| formula | space group | theory | remark | result | measured |
|---|---|---|---|---|---|
| Hf5MoCo4 | P4/mmm | PET-OMat-S (machine-learned potential) | - | ΔEf -0.33 eV/atom | - |
| Xe | Fmmm | rVV10 | - | median ħω of optical transitions 9.488 eV; E − E_bcc 23.06 meV/atom | - |
| TaC | P63/mmc | rev-vdW-DF2 | - | ΔEf -0.48 eV/atom | TaC (Fm-3m): formation enthalpy = -0.74153 eV/atom (298 K) |
| MnFeGa | Pnma | HSE06 hybrid DFT | doubtful | V/N 14.3 Å³/atom | - |
| PtN2O2 | R-3m | r2SCAN+D3(BJ) | doubtful | harmonic average of the effective mass of holes over crystal directions 3.627 m0 | - |
| SrCa3Ru2Ga2 | Cm | HSE06 hybrid DFT | - | average DOS within approximately ±0.4 eV of the Fermi level 0.551 states/eV per atom | - |
| Cs2CdClI3 | Immm | DFT (PBEsol) | doubtful | harmonic average of the effective mass of holes over crystal directions 1.134 m0 | - |
| Zr4C2PO | R-3m | DFT (PBEsol) | - | average DOS within approximately ±0.2 eV of the Fermi level 0.336 states/eV per atom | - |